DFT results

gamma-TeO2 (space group P212121), -2% uniaxial strain along [001] / SG4 / electron band mass 0.61 mₑ
TiCdK2O4 (space group I-4), applied [001]–[110] shear of +1.12% / r²SCAN+D3(BJ)-ATM / electron band mass 0.71 mₑ
NbLi3O4 (space group I-42m) / r2SCAN (remark: doubtful) / electron band mass 2.96 mₑ
ZnSiPBi (space group Cc) / HSE06 / electron band mass 0.37 mₑ
C10H2F2O2S2 (space group C2/c) / r²SCAN+D3(BJ) / electron band mass 4.36 mₑ
tetragonal perovskite NbKO3, +2% (110) biaxial strain / PBEsol (remark: doubtful) / electron band mass 0.40 mₑ
MoWS3Se, two-dimensional structure, uniaxial strain of +2% in the sheet plane, transverse to the shortest primitive vector / GFN1-xTB (tight binding) / electron band mass 0.48 mₑ
Li5PSe (space group P4/mmm), same cell size and shape as Li5PS / LDA / electron band mass 0.49 mₑ